Calculated properties

| Compound | Space group | Case | Theory | Remark | Result |
|---|---|---|---|---|---|
| isolated neutral Mn–Os atom pair | - | lowest state identified, atoms colliding head-on, vs. initial relative kinetic energy | scalar-relativistic MP2 | not checked against measurements; lacks spin-orbit coupling, which matters here; far from CCSD(T), as second order isn't enough | minimum internuclear distance at a collision energy of 30 eV 1.259 angstrom |
| gas-phase oxidative addition Ir(EtCp) + H2O → IrH(EtCp)(OH) | - | - | transition-state theory with Eckart tunneling on ωB97M-V//ωB97X-D3(BJ) | this method missed its lab check on rates; needs a change of spin, so may be far slower; overstated, as the saddle lies below the reactants; may be far slower at low pressure; strong spin-orbit coupling is left out | log10 k (k in cm³ molecule⁻¹ s⁻¹, 100 °C, singlet path, high-pressure limit) -9.3; log10 k (k in cm³ molecule⁻¹ s⁻¹, 200 °C, singlet path, high-pressure limit) -9.4; log10 k (k in cm³ molecule⁻¹ s⁻¹, 300 °C, singlet path, high-pressure limit) -9.9; log10 k (k in cm³ molecule⁻¹ s⁻¹, 400 °C, singlet path, high-pressure limit) -10.5 |
| gaseous Ir(C5Me5)(CO) | - | name: carbonyl(pentamethylcyclopentadienyl)iridium | ωB97M-V//ωB97X-D3(BJ) | a ground state's spin is unsure | positive-ion energy change on relaxing from the neutral's geometry -0.26 eV; change in anion energy upon geometry optimization from the neutral structure -0.21 eV |
| amorphous Si₃N₄ film surface with NH₂ and NH site densities of 4.3 and 4.3 nm⁻², respectively | - | reaction N-H* + Ta(NMe2)5 → N-Ta(NMe2)4* + HNMe2 (Ta(NMe2)5 = pentakis(dimethylamido)tantalum), supercell area 1.16 nm², p_gas = 10 Pa | transition-state theory on HSE06-D3(BJ)//r2SCAN+rVV10 | r2SCAN+rVV10 missed its lab check on sticking probabilities; its edge-sharing tetrahedra may be unusually reactive; one patch of a glass that a learned potential made; the slab has a lower form | log10(r_net / s⁻¹) per site at 150 °C, competing reactions neglected 2.6; log10(r_net / s⁻¹) per site at 250 °C, competing reactions neglected 1.4; log10(r_net / s⁻¹) per site at 350 °C, competing reactions neglected 0.6; log10(r_net / s⁻¹) per site at 450 °C, competing reactions neglected 0.1 |
| one N atom replacing one O atom in amorphous Ga-Zn oxide (Ga:Zn atomic ratio 1:1) | - | charge -1, as a nitride ion, with N bonded to Ga at 1.86 Å, Ga at 1.86 Å, Ga at 1.91 Å | r2SCAN meta-GGA | a learned potential made the glass | ω_max of the defect (harmonic, host fixed) 735 1/cm; Bader charge on that N atom -1.60 e |
| F-terminated Si₀.₅Ge₀.₅(100)-(2×1) surface with one F per dimer atom | - | etch step (*Ge)SiF3 + H(g) → *Ge• + SiHF3(g) (H• breaking the last Si-Ge back bond, from the Si side; once the site has reacted with 2 F2), Si site, starting bonds (Å): F 1.56, F 1.59, F 1.59, Ge 2.36, cell 1.22 nm² | RPBE//r2SCAN+rVV10 | not checked against measurements; one random arrangement of the alloy | adsorption energy before reaction (negative if bound) 0.08 eV; overall reaction energy, separated reactants to separated products -2.61 eV |
| a-Al₂O₃ with an OH site density of 7.2 sites/nm² | - | tricarbonyl(trimethylenemethane)ruthenium adsorbed on a full inhibitor layer of (dimethylamino)trimethylsilane (bound by SiMe3(NMe2) + H* → SiC3H9* + C2H7N; 2.7 per nm²), less one molecule per cell,, 1.11 nm² periodic slab model | r2SCAN+rVV10 | not checked against measurements; one patch of a glass that a learned potential made; the slab has a lower form | adsorption energy for molecular (undissociated) adsorption, negative if favourable -0.74 eV |
| Ti(N(CH3)2)4 adsorbed on Si/Ti-terminated C54-TiSi2(131) (axes a < b < c) | - | - | r2SCAN+rVV10//rev-vdW-DF2 | the same calculation in rev-vdW-DF2 missed its lab check; some starts fell apart, so it may be short-lived | adsorbate binding energy (negative = attractive) -3.10 eV; formation energy w.r.t. Ti(s) + CH₄(g) + NH₃(g) + H₂(g) 3.58 eV |
| the reaction SiH3* → SiH2* + H* on Si-terminated MnP-type RhSi(011) (axes b < a < c) | - | - | rev-vdW-DF2 | - | d(Si–H) at the transition state for the bond being cleaved 1.99 angstrom; magnitude of the TS imaginary frequency with the slab atoms held fixed 214 1/cm; q_Bader(ads) at the TS -0.10 e; ZPE correction to Ea,fwd -0.04 eV |
| the reaction SiH2N(C(CH3)(NCH(CH3)2))(CH(CH3)2)* → iPr-amd* + SiH2* on Co/Si-terminated CoSi(100) | - | iPr-amd: N,N'-diisopropylacetamidinate | optB88-vdW//rev-vdW-DF2 | not checked against measurements | surface reaction energy ΔE, each adsorbate in its own cell -0.14 eV |
| monoclinic HfO2 | P21/c | interstitial Ru, net spin 0 μB at charge 0 and 1 μB at charge -1, in a metastable form at charge 0 | HISS + one-dimensional multiphonon theory with HSE06 coupling | a lower electronic state was found; one charge is never the lowest (negative U); such values missed their lab check badly, and real capture can be far faster | σn(T = 300 K) for direct multiphonon capture of an electron at a defect of charge 0 2.8e-15 cm² |
| amorphous Ga₂O₃ (a-Ga₂O₃) | - | O atom (neighbours Ga at 1.86 Å (which has 5 O), Ga at 1.89 Å (3 O), Ga at 1.93 Å (5 O); 3.71 Å from the defect) at an O vacancy holding two H (charge +1; as one H on metal and a hydroxyl; the missing O was bonded to 3 Ga; nearest metals Ga at 2.0 Å, Ga at 2.2 Å, Ga at 2.6 Å, Ga at 2.7 Å and Ga at 2.9 Å) | HSE06 on r2SCAN geometries | a learned potential made the glass; this form is never the stable one in HSE06 | s-like net spin within the atom's PAW radius 0.009 electrons; p component of the local spin magnetization in the PAW sphere 0.046 electrons |
| bare TiN(100) surface | - | reaction Zr(NMe2)4 → C8H23N4Zr* + H* (by C-H scission, with the H going to the surface's N; Zr(NMe2)4 = tetrakis(dimethylamido)zirconium), 1.16 nm² periodic slab model | optB88-vdW//r2SCAN+rVV10 | not checked against measurements | adsorbed-product state energy with respect to the isolated reactants -1.72 eV |
| isolated neutral Nb–Hf atom pair | - | spin-polarized (unrestricted), lowest state found | scalar-relativistic CCSD(T) | less sure, as one determinant describes the pair poorly; unlike r2SCAN's | number of unpaired electrons (nα − nβ) at r = 1.8 Å 3 |
| gas-phase electron–SnCl₃(NSi₂H₆) collision process yielding the SnCl₂(NSi₂H₆)⁺ fragment ion, a neutral Cl atom and 2 free electrons | - | - | B2GP-PLYP-D3(BJ)//ωB97X-D3(BJ) | not checked against measurements | reaction threshold energy from thermochemistry at 0 K 11.45 eV |
| CH₂CHCCH* dissociation to CH₂CHCC* + H* on the RhAl(110) surface exposing both Al and Rh | - | - | rev-vdW-DF2 | - | d(C–H) at the transition state for the bond being cleaved 1.56 angstrom; magnitude of the TS imaginary frequency with the slab atoms held fixed 849 1/cm; q_Bader(ads) at the TS -0.67 e; ZPE correction to Ea,fwd -0.15 eV |